Relaxed structures from a DFT study of these cases:
- Mo(CO)6 adsorbed on a full inhibitor layer of benzotriazole (bound by benzotriazole → C6H4N3* + ½ H2; 5.0 per nm²) on bare TiN(100)
- the reaction [C6H4N3]* + Mo(CO)6 → [C6H4N3]Mo(CO)5* + CO at a full inhibitor layer of benzotriazole (bound by benzotriazole → C6H4N3* + ½ H2; 5.0 per nm²) on bare TiN(100)
- the reaction Mo(CO)6 → Mo(CO)5* + CO* at a full inhibitor layer of benzotriazole (bound by benzotriazole → C6H4N3* + ½ H2; 5.0 per nm²) on bare TiN(100)
- Mo(CO)6 adsorbed on a full inhibitor layer of benzotriazole (bound by benzotriazole → C6H4N3* + ½ H2; 5.0 per nm²), less one molecule per cell, on bare TiN(100)
- the reaction Mo(CO)6 → Mo(CO)5* + CO* at a full inhibitor layer of benzotriazole (bound by benzotriazole → C6H4N3* + ½ H2; 5.0 per nm²), less one molecule per cell, on bare TiN(100)
- the reaction [C6H4N3]* + Mo(CO)6 → [C6H4N3]Mo(CO)5* + CO at a full inhibitor layer of benzotriazole (bound by benzotriazole → C6H4N3* + ½ H2; 5.0 per nm²), less one molecule per cell, on bare TiN(100)

They can include metastable forms and reference structures, such as a clean host or a free molecule. Learned potentials proposed many of the starting structures, and made any amorphous part.

A slab (C60H36MoN107O6Ti80), relaxed in r2SCAN+rVV10 with the first 80 atoms held:
290
Lattice="13.3585 0 0 0 13.3585 0 0 0 32.5" pbc="T T F"
N 0 0 6
N 6.679 0 6
Ti 4.676 0.668 6
Ti 11.355 0.668 6
N 2.672 1.336 6
N 9.351 1.336 6
Ti 0.668 2.004 6
Ti 7.347 2.004 6
N 5.343 2.672 6
N 12.023 2.672 6
Ti 3.34 3.34 6
Ti 10.019 3.34 6
N 1.336 4.008 6
N 8.015 4.008 6
Ti 6.011 4.676 6
Ti 12.691 4.676 6
N 4.008 5.343 6
N 10.687 5.343 6
Ti 2.004 6.011 6
Ti 8.683 6.011 6
N 0 6.679 6
N 6.679 6.679 6
Ti 4.676 7.347 6
Ti 11.355 7.347 6
N 2.672 8.015 6
N 9.351 8.015 6
Ti 0.668 8.683 6
Ti 7.347 8.683 6
N 5.343 9.351 6
N 12.023 9.351 6
Ti 3.34 10.019 6
Ti 10.019 10.019 6
N 1.336 10.687 6
N 8.015 10.687 6
Ti 6.011 11.355 6
Ti 12.691 11.355 6
N 4.008 12.023 6
N 10.687 12.023 6
Ti 2.004 12.691 6
Ti 8.683 12.691 6
Ti 0 0 8.112
Ti 6.679 0 8.112
N 4.676 0.668 8.112
N 11.355 0.668 8.112
Ti 2.672 1.336 8.112
Ti 9.351 1.336 8.112
N 0.668 2.004 8.112
N 7.347 2.004 8.112
Ti 5.343 2.672 8.112
Ti 12.023 2.672 8.112
N 3.34 3.34 8.112
N 10.019 3.34 8.112
Ti 1.336 4.008 8.112
Ti 8.015 4.008 8.112
N 6.011 4.676 8.112
N 12.691 4.676 8.112
Ti 4.008 5.343 8.112
Ti 10.687 5.343 8.112
N 2.004 6.011 8.112
N 8.683 6.011 8.112
Ti 0 6.679 8.112
Ti 6.679 6.679 8.112
N 4.676 7.347 8.112
N 11.355 7.347 8.112
Ti 2.672 8.015 8.112
Ti 9.351 8.015 8.112
N 0.668 8.683 8.112
N 7.347 8.683 8.112
Ti 5.343 9.351 8.112
Ti 12.023 9.351 8.112
N 3.34 10.019 8.112
N 10.019 10.019 8.112
Ti 1.336 10.687 8.112
Ti 8.015 10.687 8.112
N 6.011 11.355 8.112
N 12.691 11.355 8.112
Ti 4.008 12.023 8.112
Ti 10.687 12.023 8.112
N 2.004 12.691 8.112
N 8.683 12.691 8.112
N 6.688 0.009 10.247
Ti 4.696 0.665 10.224
Ti 11.337 0.664 10.235
N 2.68 1.33 10.243
Ti 0.667 2.01 10.204
Ti 7.356 2.023 10.229
N 5.343 2.678 10.246
N 12.016 2.661 10.245
Ti 10.013 3.341 10.246
Ti 3.347 3.361 10.24
Ti 6.01 4.694 10.241
Ti 12.696 4.661 10.227
Ti 8.664 6.006 10.244
Ti 11.357 7.335 10.23
Ti 4.668 7.359 10.239
N 9.343 8.007 10.238
Ti 0.652 8.679 10.246
Ti 7.338 8.681 10.236
Ti 3.338 10.027 10.23
Ti 10.026 10.015 10.222
N 8.018 10.684 10.243
Ti 12.679 11.328 10.247
Ti 6.015 11.363 10.221
Ti 2.013 12.658 10.241
Ti 8.691 12.697 10.223
N 13.357 13.344 10.246
N 9.354 1.343 10.261
N 1.344 4.002 10.267
N 8.014 4.018 10.275
N 10.678 5.335 10.256
N 4.002 5.354 10.265
Ti 1.996 6.002 10.25
N 0.002 6.667 10.264
N 6.67 6.693 10.278
N 2.659 8.015 10.257
N 12.019 9.34 10.27
N 5.343 9.361 10.261
N 1.327 10.677 10.263
N 4.014 12.029 10.252
N 10.692 12.02 10.26
Ti 2.683 1.323 12.235
N 0.705 1.932 12.207
N 7.349 2.019 12.204
N 12.71 4.629 12.212
N 6.001 4.706 12.224
N 11.363 7.318 12.214
N 3.343 10.042 12.206
N 10.03 10.003 12.201
N 8.699 12.695 12.204
Ti 0.001 13.333 12.239
Ti 12.033 2.653 12.336
N 4.635 7.417 12.271
Ti 9.328 7.995 12.329
N 0.607 8.647 12.293
N 6.074 11.392 12.255
Ti 6.716 0.003 12.367
N 4.692 0.672 12.383
N 11.355 0.66 12.386
Ti 9.351 1.374 12.414
Ti 5.333 2.656 12.354
N 3.342 3.331 12.401
N 10.016 3.34 12.411
Ti 1.353 3.981 12.398
Ti 7.972 4.046 12.438
Ti 10.68 5.329 12.364
Ti 4.012 5.352 12.39
N 1.994 6.003 12.425
N 8.664 6.013 12.409
Ti 13.351 6.64 12.411
Ti 6.648 6.74 12.44
Ti 2.65 8.011 12.36
N 7.335 8.703 12.408
Ti 11.988 9.322 12.425
Ti 5.326 9.403 12.389
Ti 1.329 10.686 12.391
Ti 8.029 10.677 12.352
N 12.678 11.338 12.419
Ti 10.676 12.035 12.404
Ti 4.011 12.06 12.386
N 2.004 12.689 12.411
N 12.881 2.722 14.298
N 6 2.987 14.323
N 11.474 5.561 14.338
N 10.002 8.222 14.277
N 2.333 8.783 14.339
N 8.773 10.975 14.332
N 7.494 0.34 14.35
N 8.62 1.109 14.407
N 4.718 5.794 14.373
N 1.736 10.005 14.386
N 4.99 10.255 14.387
N 4.418 11.5 14.388
N 9.94 11.674 14.417
N 0.719 3.333 14.452
N 7.123 3.736 14.468
N 12.703 6.13 14.451
N 5.828 6.567 14.496
N 11.186 8.825 14.53
N 12.57 1.906 15.267
N 9.454 7.632 15.294
N 5.445 2.626 15.444
N 11.07 4.963 15.419
N 4.133 5.534 15.503
N 2.749 8.365 15.495
N 8.369 10.49 15.466
N 7.106 13.264 15.508
N 5.416 9.892 15.551
H 3.653 0.59 15.746
C 8.924 1.205 15.729
C 1.189 2.892 15.656
C 13.102 5.864 15.726
C 1.789 10.385 15.684
C 10.279 11.64 15.73
C 4.509 11.943 15.666
C 7.261 3.9 15.812
C 5.921 6.844 15.83
H 0.942 12.384 15.819
H 10.531 2.638 15.927
C 11.393 8.6 15.863
H 3.087 3.873 16.012
H 1.759 6.637 15.982
H 12.071 12.833 15.962
H 8.944 5.224 16.127
H 7.518 8.276 16.112
C 0.21 2.015 16.179
C 12.051 5.141 16.337
C 10.286 7.855 16.337
C 1.353 11.532 16.349
C 4.114 13.13 16.287
C 7.977 0.414 16.417
C 9.88 1.943 16.429
C 2.334 3.198 16.395
C 6.214 3.166 16.422
C 0.913 6.143 16.437
C 2.402 9.321 16.391
H 13.256 9.534 16.428
C 5.143 10.914 16.401
C 9.282 10.881 16.387
C 11.342 12.196 16.445
C 4.858 6.159 16.459
C 8.162 4.637 16.586
C 6.766 7.667 16.583
C 12.412 8.95 16.748
C 0.307 1.474 17.466
C 4.366 13.232 17.636
C 2.413 2.663 17.663
C 12.111 4.729 17.672
C 10.158 7.467 17.673
C 1.498 11.54 17.719
C 8.03 0.249 17.804
C 9.922 1.765 17.794
C 6.097 3.079 17.814
C 0.952 5.739 17.754
C 4.671 6.181 17.846
C 2.532 9.339 17.781
C 9.333 10.629 17.76
C 5.396 11.036 17.77
C 11.381 11.929 17.797
H 12.868 0.861 17.863
C 6.562 7.694 17.943
C 8.015 4.556 17.953
H 9.28 6.93 18.003
H 11.274 4.214 18.123
C 12.297 8.532 18.057
H 4.054 0.768 18.156
C 1.416 1.823 18.201
H 8.561 10.044 18.243
H 5.334 2.464 18.268
H 3.262 2.929 18.282
H 3.893 5.589 18.308
H 1.839 5.955 18.336
H 3.007 8.519 18.304
H 5.864 10.228 18.317
H 1.202 12.423 18.269
H 7.316 12.975 18.308
H 10.662 2.302 18.374
C 13.25 5.045 18.372
C 2.058 10.458 18.429
C 10.401 11.152 18.447
C 4.99 12.204 18.373
H 12.197 12.317 18.393
C 9.026 0.916 18.474
C 11.184 7.806 18.522
C 7.012 3.775 18.564
H 8.702 5.095 18.595
C 5.546 6.947 18.578
H 7.211 8.313 18.552
H 13.092 8.782 18.75
H 1.528 1.456 19.215
H 13.343 4.755 19.412
H 5.148 12.348 19.437
H 9.117 0.804 19.548
H 2.148 10.531 19.506
H 10.499 10.974 19.512
H 6.967 3.732 19.646
H 11.142 7.512 19.565
H 5.461 6.971 19.659
O 7.879 11.841 20.602
O 8.453 7.17 20.69
O 4.167 9.234 20.737
C 7.54 10.942 21.216
C 7.878 7.977 21.255
C 5.16 9.27 21.297
Mo 6.896 9.385 22.396
C 8.594 9.558 23.535
C 6.218 7.867 23.599
C 5.972 10.745 23.621
O 9.534 9.664 24.173
O 5.835 7.027 24.27
O 5.464 11.497 24.313

A slab (C54H32MoN104O6Ti80), relaxed in r2SCAN+rVV10 with the first 80 atoms held:
277
Lattice="13.3585 0 0 0 13.3585 0 0 0 32.5" pbc="T T F"
N 0 0 6
N 6.679 0 6
Ti 4.676 0.668 6
Ti 11.355 0.668 6
N 2.672 1.336 6
N 9.351 1.336 6
Ti 0.668 2.004 6
Ti 7.347 2.004 6
N 5.343 2.672 6
N 12.023 2.672 6
Ti 3.34 3.34 6
Ti 10.019 3.34 6
N 1.336 4.008 6
N 8.015 4.008 6
Ti 6.011 4.676 6
Ti 12.691 4.676 6
N 4.008 5.343 6
N 10.687 5.343 6
Ti 2.004 6.011 6
Ti 8.683 6.011 6
N 0 6.679 6
N 6.679 6.679 6
Ti 4.676 7.347 6
Ti 11.355 7.347 6
N 2.672 8.015 6
N 9.351 8.015 6
Ti 0.668 8.683 6
Ti 7.347 8.683 6
N 5.343 9.351 6
N 12.023 9.351 6
Ti 3.34 10.019 6
Ti 10.019 10.019 6
N 1.336 10.687 6
N 8.015 10.687 6
Ti 6.011 11.355 6
Ti 12.691 11.355 6
N 4.008 12.023 6
N 10.687 12.023 6
Ti 2.004 12.691 6
Ti 8.683 12.691 6
Ti 0 0 8.112
Ti 6.679 0 8.112
N 4.676 0.668 8.112
N 11.355 0.668 8.112
Ti 2.672 1.336 8.112
Ti 9.351 1.336 8.112
N 0.668 2.004 8.112
N 7.347 2.004 8.112
Ti 5.343 2.672 8.112
Ti 12.023 2.672 8.112
N 3.34 3.34 8.112
N 10.019 3.34 8.112
Ti 1.336 4.008 8.112
Ti 8.015 4.008 8.112
N 6.011 4.676 8.112
N 12.691 4.676 8.112
Ti 4.008 5.343 8.112
Ti 10.687 5.343 8.112
N 2.004 6.011 8.112
N 8.683 6.011 8.112
Ti 0 6.679 8.112
Ti 6.679 6.679 8.112
N 4.676 7.347 8.112
N 11.355 7.347 8.112
Ti 2.672 8.015 8.112
Ti 9.351 8.015 8.112
N 0.668 8.683 8.112
N 7.347 8.683 8.112
Ti 5.343 9.351 8.112
Ti 12.023 9.351 8.112
N 3.34 10.019 8.112
N 10.019 10.019 8.112
Ti 1.336 10.687 8.112
Ti 8.015 10.687 8.112
N 6.011 11.355 8.112
N 12.691 11.355 8.112
Ti 4.008 12.023 8.112
Ti 10.687 12.023 8.112
N 2.004 12.691 8.112
N 8.683 12.691 8.112
N 6.683 0.004 10.234
Ti 4.69 0.66 10.22
Ti 11.328 0.672 10.242
N 2.677 1.338 10.245
Ti 0.66 2.022 10.212
Ti 7.359 2.022 10.231
Ti 3.347 3.357 10.245
Ti 6.013 4.688 10.242
Ti 12.69 4.669 10.236
Ti 1.996 5.98 10.244
Ti 4.693 7.348 10.231
Ti 11.351 7.335 10.227
N 2.667 8.009 10.242
Ti 0.644 8.669 10.216
N 12.02 9.344 10.22
Ti 3.364 10.031 10.211
Ti 10.022 10.012 10.222
N 1.332 10.683 10.234
Ti 12.662 11.349 10.214
Ti 6.011 11.354 10.225
N 4.012 12.026 10.249
Ti 2.022 12.684 10.227
Ti 8.69 12.694 10.226
N 13.354 13.356 10.241
N 9.35 1.342 10.278
N 5.342 2.675 10.25
N 12.013 2.665 10.253
Ti 10.013 3.338 10.258
N 1.341 4.001 10.27
N 8.018 4.017 10.278
N 10.679 5.336 10.269
N 4.005 5.35 10.271
Ti 8.676 6.01 10.264
N 0.002 6.669 10.254
N 6.686 6.69 10.268
N 9.347 8.01 10.286
Ti 7.345 8.685 10.26
N 5.35 9.356 10.262
N 8.015 10.683 10.255
N 10.684 12.024 10.252
Ti 2.682 1.327 12.239
N 0.697 1.939 12.23
N 7.345 2.015 12.213
N 12.708 4.641 12.216
N 5.998 4.7 12.221
N 11.36 7.34 12.221
Ti 2.648 8.007 12.223
N 10.028 10.005 12.211
Ti 1.336 10.685 12.22
N 8.689 12.695 12.206
Ti 0 13.339 12.228
N 4.638 7.414 12.257
Ti 12.054 9.365 12.321
N 3.289 10.003 12.252
N 6.046 11.372 12.284
Ti 6.672 13.349 12.335
N 4.678 0.665 12.378
N 11.351 0.657 12.4
Ti 5.335 2.657 12.362
Ti 12.018 2.655 12.355
N 3.34 3.333 12.407
N 10.011 3.333 12.432
Ti 1.342 3.99 12.408
Ti 7.99 4.016 12.441
Ti 10.683 5.334 12.387
Ti 4.015 5.351 12.4
N 2.002 6.007 12.415
N 8.685 6.018 12.441
Ti 6.691 6.72 12.399
Ti 13.356 6.669 12.382
Ti 9.404 8.03 12.401
N 0.671 8.681 12.366
N 7.349 8.702 12.43
Ti 5.312 9.391 12.389
Ti 8.018 10.679 12.375
N 12.691 11.357 12.365
Ti 3.996 12.044 12.379
Ti 10.68 12.023 12.388
N 1.996 12.686 12.389
Ti 9.323 1.332 12.452
N 7.295 0.29 14.3
N 12.822 2.821 14.33
N 5.998 3.01 14.344
N 11.643 9.119 14.318
N 11.505 5.625 14.365
N 4.754 5.871 14.418
N 12.705 6.264 14.386
N 5.961 6.493 14.38
N 4.811 10.15 14.423
N 8.764 11.046 14.362
N 4.252 11.393 14.38
N 9.991 11.637 14.382
N 8.477 0.936 14.485
N 0.67 3.423 14.456
N 7.164 3.699 14.45
N 10.474 8.488 14.594
H 0.841 10.268 15.029
N 12.457 2.136 15.376
N 6.659 13.353 15.392
N 5.383 2.824 15.477
N 11.174 5.115 15.513
C 12.314 9.266 15.482
N 8.298 10.771 15.544
N 4.199 5.924 15.601
C 6.181 6.976 15.623
H 8.093 8.009 15.566
N 4.899 9.675 15.627
H 3.204 0.409 15.664
C 1.097 3.105 15.711
C 13.16 6.151 15.658
H 1.755 7.107 15.74
C 3.991 11.732 15.664
C 10.328 11.73 15.689
C 8.582 1.07 15.837
C 7.28 3.996 15.772
C 0.201 9.824 15.788
H 12.295 12.652 15.78
N 10.357 8.227 15.866
H 3.008 4.098 16.026
H 9.075 5.191 16.007
H 10.414 2.156 16.243
C 7.236 7.714 16.153
C 3.473 12.894 16.247
C 0.085 2.301 16.293
C 0.974 6.585 16.278
C 11.468 12.22 16.331
C 7.431 0.461 16.4
C 6.159 3.421 16.418
C 2.234 3.466 16.441
C 12.175 5.431 16.374
C 5.066 6.598 16.402
C 9.248 11.183 16.424
C 8.222 4.737 16.489
C 11.486 8.702 16.474
C 4.408 10.636 16.455
C 9.539 1.674 16.658
C 0.586 9.807 17.112
H 1.544 10.229 17.396
C 7.151 8.04 17.485
C 0.156 1.865 17.621
C 1.102 6.298 17.618
C 3.389 12.909 17.624
C 12.321 5.144 17.735
C 11.49 12.129 17.704
C 7.218 0.408 17.781
C 2.282 3.036 17.751
C 5.99 3.518 17.803
C 8.021 4.85 17.846
C 4.996 6.931 17.759
C 11.884 8.695 17.814
C 9.271 11.137 17.822
H 7.965 8.595 17.935
C 4.324 10.669 17.851
C 9.31 1.62 18.016
H 3.005 0.436 18.112
H 12.712 1.282 18.055
H 1.995 6.621 18.137
C 13.114 9.249 18.105
H 12.37 12.462 18.237
H 6.331 13.289 18.181
C 1.262 2.258 18.339
H 5.166 3.02 18.294
H 11.562 4.584 18.269
C 0.114 5.594 18.341
C 6.051 7.649 18.28
H 3.123 3.336 18.363
H 8.721 5.439 18.429
H 4.164 6.614 18.374
H 4.663 9.828 18.44
H 8.42 10.765 18.378
C 10.405 11.606 18.442
C 3.81 11.817 18.416
C 6.93 4.24 18.5
C 8.174 0.993 18.576
H 11.254 8.266 18.583
H 10.027 2.086 18.685
H 0.104 9.25 19.13
H 6.047 7.911 19.333
H 1.355 1.97 19.38
H 0.282 5.39 19.392
H 10.473 11.583 19.524
H 3.745 11.9 19.495
H 6.835 4.348 19.575
H 8.057 0.988 19.653
O 2.834 8.413 19.933
O 0.784 12.603 19.912
C 2.327 9.118 20.674
C 1.027 11.776 20.661
O 11.963 8.995 21.562
C 12.984 9.472 21.743
Mo 1.458 10.347 22.072
C 3.285 11.235 22.376
O 4.302 11.731 22.531
C 1.881 8.942 23.511
C 0.625 11.552 23.515
O 2.119 8.159 24.307
O 0.168 12.219 24.322

A slab (C54H32MoN104O6Ti80), relaxed in r2SCAN+rVV10 with the first 80 atoms held:
277
Lattice="13.3585 0 0 0 13.3585 0 0 0 32.5" pbc="T T F"
N 0 0 6
N 6.679 0 6
Ti 4.676 0.668 6
Ti 11.355 0.668 6
N 2.672 1.336 6
N 9.351 1.336 6
Ti 0.668 2.004 6
Ti 7.347 2.004 6
N 5.343 2.672 6
N 12.023 2.672 6
Ti 3.34 3.34 6
Ti 10.019 3.34 6
N 1.336 4.008 6
N 8.015 4.008 6
Ti 6.011 4.676 6
Ti 12.691 4.676 6
N 4.008 5.343 6
N 10.687 5.343 6
Ti 2.004 6.011 6
Ti 8.683 6.011 6
N 0 6.679 6
N 6.679 6.679 6
Ti 4.676 7.347 6
Ti 11.355 7.347 6
N 2.672 8.015 6
N 9.351 8.015 6
Ti 0.668 8.683 6
Ti 7.347 8.683 6
N 5.343 9.351 6
N 12.023 9.351 6
Ti 3.34 10.019 6
Ti 10.019 10.019 6
N 1.336 10.687 6
N 8.015 10.687 6
Ti 6.011 11.355 6
Ti 12.691 11.355 6
N 4.008 12.023 6
N 10.687 12.023 6
Ti 2.004 12.691 6
Ti 8.683 12.691 6
Ti 0 0 8.112
Ti 6.679 0 8.112
N 4.676 0.668 8.112
N 11.355 0.668 8.112
Ti 2.672 1.336 8.112
Ti 9.351 1.336 8.112
N 0.668 2.004 8.112
N 7.347 2.004 8.112
Ti 5.343 2.672 8.112
Ti 12.023 2.672 8.112
N 3.34 3.34 8.112
N 10.019 3.34 8.112
Ti 1.336 4.008 8.112
Ti 8.015 4.008 8.112
N 6.011 4.676 8.112
N 12.691 4.676 8.112
Ti 4.008 5.343 8.112
Ti 10.687 5.343 8.112
N 2.004 6.011 8.112
N 8.683 6.011 8.112
Ti 0 6.679 8.112
Ti 6.679 6.679 8.112
N 4.676 7.347 8.112
N 11.355 7.347 8.112
Ti 2.672 8.015 8.112
Ti 9.351 8.015 8.112
N 0.668 8.683 8.112
N 7.347 8.683 8.112
Ti 5.343 9.351 8.112
Ti 12.023 9.351 8.112
N 3.34 10.019 8.112
N 10.019 10.019 8.112
Ti 1.336 10.687 8.112
Ti 8.015 10.687 8.112
N 6.011 11.355 8.112
N 12.691 11.355 8.112
Ti 4.008 12.023 8.112
Ti 10.687 12.023 8.112
N 2.004 12.691 8.112
N 8.683 12.691 8.112
N 6.683 0.004 10.234
Ti 4.69 0.66 10.22
Ti 11.328 0.673 10.242
N 2.677 1.339 10.244
Ti 0.66 2.023 10.212
Ti 7.359 2.022 10.231
Ti 3.347 3.358 10.246
Ti 6.012 4.688 10.243
Ti 12.69 4.669 10.236
Ti 1.996 5.979 10.243
Ti 4.693 7.348 10.232
Ti 11.35 7.335 10.228
N 2.667 8.008 10.242
Ti 0.645 8.669 10.216
N 12.021 9.344 10.22
Ti 3.364 10.031 10.21
Ti 10.021 10.011 10.223
N 1.332 10.683 10.234
Ti 12.662 11.349 10.214
Ti 6.011 11.354 10.225
N 4.013 12.027 10.25
Ti 2.023 12.684 10.227
Ti 8.69 12.694 10.226
N 13.354 13.356 10.24
N 9.349 1.342 10.278
N 5.342 2.675 10.251
N 12.012 2.665 10.253
Ti 10.013 3.338 10.258
N 1.341 4.001 10.27
N 8.018 4.017 10.278
N 4.005 5.35 10.271
N 10.678 5.336 10.269
Ti 8.675 6.01 10.264
N 0.002 6.669 10.253
N 6.686 6.69 10.268
N 9.346 8.01 10.285
Ti 7.345 8.685 10.261
N 5.35 9.355 10.262
N 8.015 10.683 10.256
N 10.684 12.024 10.251
Ti 2.682 1.327 12.239
N 0.696 1.94 12.229
N 7.345 2.014 12.213
N 12.708 4.642 12.216
N 5.998 4.7 12.221
N 11.361 7.339 12.22
Ti 2.647 8.006 12.222
N 3.288 10.003 12.25
N 10.028 10.006 12.21
Ti 1.337 10.686 12.22
N 8.689 12.696 12.205
Ti 0 13.34 12.227
N 4.638 7.413 12.257
Ti 12.055 9.366 12.319
N 6.046 11.372 12.286
Ti 6.671 13.348 12.334
N 4.677 0.666 12.379
N 11.351 0.657 12.399
Ti 5.335 2.657 12.363
Ti 12.016 2.656 12.354
N 3.341 3.334 12.407
N 10.011 3.333 12.431
Ti 1.342 3.99 12.407
Ti 7.991 4.017 12.439
Ti 4.015 5.35 12.399
Ti 10.683 5.335 12.388
N 2.002 6.007 12.414
N 8.686 6.019 12.442
Ti 6.691 6.721 12.399
Ti 13.357 6.669 12.381
Ti 9.402 8.03 12.403
N 0.672 8.681 12.366
N 7.349 8.702 12.431
Ti 5.311 9.391 12.387
Ti 8.018 10.679 12.375
N 12.692 11.357 12.366
Ti 3.997 12.046 12.379
Ti 10.681 12.024 12.385
N 1.996 12.687 12.389
Ti 9.322 1.332 12.451
N 7.292 0.288 14.299
N 12.818 2.823 14.33
N 6.003 3.009 14.346
N 11.634 9.111 14.315
N 7.167 3.702 14.447
N 11.509 5.625 14.368
N 4.755 5.866 14.419
N 12.71 6.262 14.386
N 5.957 6.496 14.382
N 4.802 10.143 14.42
N 8.765 11.047 14.364
N 4.253 11.391 14.382
N 9.993 11.637 14.379
N 8.473 0.935 14.488
N 0.67 3.418 14.455
N 10.462 8.482 14.579
H 0.833 10.242 15.048
N 12.45 2.14 15.378
N 6.654 13.346 15.389
N 5.396 2.818 15.483
N 11.181 5.114 15.516
C 12.297 9.248 15.483
N 8.304 10.774 15.548
N 4.201 5.907 15.604
C 6.175 6.975 15.628
H 8.073 8.032 15.57
N 4.871 9.655 15.619
H 3.223 0.408 15.68
C 1.098 3.094 15.709
C 13.17 6.145 15.656
H 1.769 7.094 15.731
C 3.983 11.72 15.667
C 10.335 11.731 15.684
C 8.575 1.064 15.84
C 7.29 3.998 15.768
N 10.336 8.212 15.849
C 0.186 9.798 15.8
H 12.305 12.649 15.764
H 3.02 4.068 16.017
H 9.078 5.206 15.99
C 7.222 7.724 16.158
H 10.404 2.151 16.254
C 0.082 2.297 16.292
C 0.988 6.574 16.272
C 11.48 12.22 16.32
C 3.474 12.883 16.257
C 7.425 0.451 16.4
C 2.242 3.442 16.434
C 6.175 3.417 16.42
C 12.186 5.426 16.374
C 5.065 6.584 16.407
C 9.259 11.185 16.424
C 8.232 4.744 16.478
C 11.462 8.68 16.467
C 4.381 10.613 16.451
C 9.53 1.666 16.666
C 0.563 9.768 17.126
H 1.523 10.182 17.417
C 7.135 8.045 17.491
C 0.155 1.856 17.618
C 1.121 6.283 17.611
C 3.377 12.885 17.633
C 2.294 3.004 17.741
C 12.337 5.136 17.734
C 11.509 12.128 17.693
C 7.21 0.39 17.78
C 6.016 3.512 17.807
C 8.04 4.855 17.836
C 4.995 6.91 17.766
C 11.853 8.661 17.808
C 4.281 10.632 17.847
C 9.289 11.14 17.822
H 7.943 8.609 17.941
C 9.3 1.605 18.023
H 3.001 0.412 18.126
H 12.707 1.28 18.054
H 2.018 6.602 18.126
C 13.083 9.208 18.111
H 12.392 12.459 18.221
H 6.324 13.266 18.177
C 1.269 2.234 18.332
H 5.197 3.011 18.304
H 3.143 3.29 18.349
H 11.578 4.579 18.27
C 0.134 5.581 18.337
C 6.043 7.638 18.288
H 8.741 5.448 18.415
H 4.168 6.581 18.382
H 4.604 9.78 18.43
H 8.44 10.77 18.383
C 10.427 11.608 18.436
C 3.775 11.78 18.418
C 6.958 4.238 18.498
C 8.164 0.972 18.579
H 11.217 8.228 18.57
H 10.015 2.068 18.695
H 0.068 9.198 19.137
H 6.038 7.895 19.342
H 1.365 1.939 19.37
H 0.305 5.376 19.387
H 10.499 11.586 19.518
H 3.698 11.852 19.498
H 6.87 4.344 19.573
H 8.047 0.961 19.656
O 2.788 8.379 20.012
O 0.766 12.586 19.961
C 2.273 9.085 20.747
C 0.99 11.755 20.711
O 11.894 8.979 21.565
C 12.912 9.453 21.767
Mo 1.384 10.32 22.128
C 3.207 11.196 22.475
O 4.223 11.685 22.655
C 0.529 11.529 23.55
C 1.766 8.923 23.584
O 0.059 12.201 24.344
O 1.977 8.149 24.395
